| Formula | Symmetry | System | Functional | Average distance from each atom to its closest neighbor [angstrom] | Vertical height h between the lowest and highest atoms [angstrom] | Mean interlayer d-spacing [angstrom] |
|---|---|---|---|---|---|---|
| ordered Sn0.5Ge0.5Se | #26 | ultrathin sheet, 4 layers | rev-vdW-DF2 | 2.643 | 19.77 | 5.646 |
| WS3 | #130 | ultrathin sheet, 3 layers | PBE+D3(BJ) | 2.204 | 16.70 | 5.598 |